Calculated properties

1. LiSr$_{4}$Si$_{4}$N$_{8}$F in P4nc: r2SCAN closest Si–N contact distance 1.71 Å, closest Li–F contact distance 2.05 Å, closest Sr–F contact distance 2.55 Å
2. LaBi$_{2}$ in Cmmm: r2SCAN+rVV10 nearest-neighbour Bi–Bi distance 3.29 Å, closest La–Bi contact distance 3.40 Å
3. La$_{2}$Co$_{4}$InGe$_{3}$ in P$\bar{4}$m2: r2SCAN closest Co–Ge contact distance 2.44 Å, closest Co–In contact distance 2.59 Å, closest La–Ge contact distance 3.20 Å
4. Sr2ZrGeS5 in Cmc21: r2SCAN closest Ge–S contact distance 2.43 Å, closest Zr–S contact distance 2.48 Å, closest Sr–S contact distance 2.93 Å
5. CrSe$_{2}$ in P$\bar{3}$m1: r2SCAN+rVV10 closest Cr–Se contact distance 2.49 Å
6. K$_{2}$EuCuCl$_{6}$ in I4/mmm: r2SCAN+rVV10 closest Cu–Cl contact distance 2.36 Å, closest Eu–Cl contact distance 2.69 Å, closest K–Cl contact distance 3.58 Å
7. Tl$_{2}$Ag$_{2}$ThS$_{4}$ in C2/m: r2SCAN+rVV10 closest Ag–S contact distance 2.53 Å, closest Th–S contact distance 2.81 Å, closest Tl–S contact distance 3.20 Å
8. TlLa$_{2}$CuSe$_{4}$ in Cmcm: r2SCAN+rVV10 closest Cu–Se contact distance 2.46 Å, closest La–Se contact distance 2.91 Å, closest Tl–Se contact distance 3.31 Å
9. simple cubic Sb: r2SCAN+rVV10 nearest-neighbour Sb–Sb distance 3.07 Å
10. Ti3NbZn2 in P4/mmm: r2SCAN closest Ti–Zn contact distance 2.75 Å, closest Ti–Nb contact distance 2.80 Å
11. Nb$_{6}$W$_{5}$Al in Immm: r2SCAN closest Nb–W contact distance 2.77 Å, closest Nb–Al contact distance 2.82 Å
12. Sr$_{2}$AgGe$_{2}$Si in Fmmm: r2SCAN closest Ge–Si contact distance 2.42 Å, closest Ag–Si contact distance 2.48 Å, closest Sr–Si contact distance 3.34 Å, closest Sr–Ag contact distance 3.37 Å
13. Ca$_{3}$Zn$_{2}$Ga$_{9}$ in Immm: r2SCAN nearest-neighbour Ga–Ga distance 2.55 Å, closest Zn–Ga contact distance 2.59 Å, closest Ca–Ga contact distance 3.11 Å
14. Th4BTe2Se in P2/m: r2SCAN+rVV10 closest Th–B contact distance 2.70 Å, closest Th–Se contact distance 2.95 Å, closest Th–Te contact distance 3.16 Å
15. Zr$_{5}$Au$_{4}$Al in P4/mmm: r2SCAN closest Zr–Al contact distance 2.98 Å, closest Zr–Au contact distance 2.98 Å
16. VPt$_{3}$ in Pmmn: r2SCAN closest V–Pt contact distance 2.70 Å, nearest-neighbour Pt–Pt distance 2.73 Å
17. PuOCl$_{4}$ in I4/m: r2SCAN+rVV10 closest Pu–O contact distance 2.02 Å, closest Pu–Cl contact distance 2.46 Å
18. AlH$_{3}$ in Fd$\bar{3}$m: r2SCAN closest Al–H contact distance 1.71 Å
19. Mg$_{2}$TaNb$_{2}$O$_{8}$ in P$\bar{1}$: r2SCAN closest Ta–O contact distance 1.91 Å, closest Nb–O contact distance 1.93 Å, closest Mg–O contact distance 1.96 Å
20. RbHg$_{2}$ZnF$_{8}$ in P$\bar{1}$: r2SCAN closest Zn–F contact distance 1.91 Å, closest Hg–F contact distance 2.06 Å, closest Rb–F contact distance 2.69 Å
21. Ca$_{2}$ZnAsP in Cmc2$_{1}$: r2SCAN closest Zn–As contact distance 2.50 Å, closest Zn–P contact distance 2.53 Å, closest Ca–As contact distance 2.87 Å
22. ScMnP in Pnma: r2SCAN closest Mn–P contact distance 2.45 Å, closest Sc–P contact distance 2.69 Å
23. CaCu$_{6}$Ga$_{6}$ in Immm: r2SCAN nearest-neighbour Cu–Cu distance 2.52 Å, closest Cu–Ga contact distance 2.52 Å, nearest-neighbour Ga–Ga distance 2.60 Å, closest Ca–Ga contact distance 2.96 Å
24. MgFeF$_{4}$ in C2/c: r2SCAN+U closest Mg–F contact distance 1.97 Å, closest Fe–F contact distance 2.03 Å